Zr (space group P6_3/mmc), (0001) I1 intrinsic stacking fault | RPBE on r2SCAN geometries (remark: not checked against measurements) | fault energy per unit area: 150 mJ/m²
RuAl (space group Pm-3m), anti-phase boundary on the (110) plane, 1/2[1-11] shift plus lateral slip off the ideal position, compressed 3% perpendicular to the plane, including work done against that constant load | LDA on r2SCAN geometries (remark: the same calculation in r2SCAN missed its lab check) | fault energy per unit area: 820 mJ/m²
BN (space group F-43m), anti-phase boundary on the (110) plane, with in-plane displacement from the ideal configuration, n-type, carrier density 2×10²⁰ cm⁻³ | HSE06 on r2SCAN geometries (remark: not checked against measurements; the cell has little or no gap) | fault energy per unit area: 6111 mJ/m²
Si (space group Fd-3m), (111) coherent twin boundary | HSE06 on r2SCAN geometries (remark: not checked against measurements) | fault energy per unit area: 19.0 mJ/m²